First-principles data

Within DFT-HSE06, a Zr2Co2Au(100) slab (#127) (3.4 Å film) is found to have a work function of 3.9 eV.